Calculated properties

With PET-OMAD-S (machine-learned potential), we obtain for the (11-20) rhombohedral GeSiCSn surface in #160 (7.4 Å film) an E_surf of 1.19 J/m2.